Simulation summary

Crystal & Symmetry & Case & Method & Remark & Result \\
\hline
LN-type O$_3$TiZn & - & tantalum-for-zinc substitution ($\mathrm{Ta_{Zn}}$), 1-in-8 replacement & AM05 & - & net spin moment of the cell 3 μB; largest spin moment on one atom 0.393 μB \\
tetragonal AgBGeO$_4$ & I$\bar{4}$ & neutral missing germanium atom ($\mathrm{V_{Ge}}$), periodic cell with 28 atoms & DFT-r2SCAN & - & net spin moment of the cell 3.999 μB; largest spin moment on one atom 0.519 μB \\
rock-salt AsIn & Fm$\bar{3}$m & manganese-for-indium substitution ($\mathrm{Mn_{In}}$), 1-in-16 replacement & DFT-HSE06 & doubtful & net spin moment of the cell 2.268 μB \\
tetragonal K$_2$Li$_2$SeTe & P4mm & bismuth-for-tellurium substitution ($\mathrm{Bi_{Te}}$), 1-in-4 replacement & DFT-r2SCAN & - & net spin moment of the cell 1 μB; largest spin moment on one atom 0.373 μB \\
sodalite-type Al$_6$Cd$_4$O$_{12}$S & - & neutral missing cadmium atom ($\mathrm{V_{Cd}}$), periodic cell with 46 atoms & DFT-PBEsol & - & net spin moment of the cell 2 μB; largest spin moment on one atom 0.497 μB \\
monoclinic AgBrH$_3$N & P2$_1$/m & lead-for-silver substitution ($\mathrm{Pb_{Ag}}$), 1-in-8 replacement & DFT-r2SCAN & - & net spin moment of the cell 1 μB; largest spin moment on one atom 0.178 μB \\
La2Sn2O7 & Fd-3m & Cu substituting for Sn, 1 in 8 & DFT-r2SCAN & - & net spin moment of the cell 1 μB; largest spin moment on one atom 0.487 μB \\
tetragonal HgO$_2$Zn & I$\bar{4}$2d & silver-for-mercury substitution ($\mathrm{Ag_{Hg}}$), 1-in-8 replacement & DFT-PBEsol & - & net spin moment of the cell 0.958 μB; largest spin moment on one atom 0.265 μB \\